First-principles data

r2SCAN gives tin solute at the Σ7 CSL symmetric tilt boundary (321)[-111] in fcc gold (one Au atom replaced by solute per 0.95 nm² of GB, 2.0 Å from the boundary plane) (remark: this method missed its lab check) an energy change on moving the solute from a substitutional site in bulk Au to the segregation site of -0.31 eV.